Within r2SCAN ΔSCF on HSE06 geometries, a Hf atom (bonded to 5 O at 1.96 to 2.28 Å and 2 H at 2.00 to 2.33 Å; bonded to the added H; 1.5 Å into the amorphous HfO2 from the interface) at an O vacancy with added 2 H (charge 0; 0.6 Å into the amorphous HfO2 from the interface) in a stack of amorphous HfO2 on amorphous SiO2 (remark: atoms' shifts narrowly missed their lab check; one small model of the interface; includes a wider rearrangement of the stack; the frozen core made Hf's shifts 21% too large in test molecules) is found to have a Hf 4f core-level shift with respect to the mean binding energy in the interior of a-HfO2 without the defect of -0.05 eV.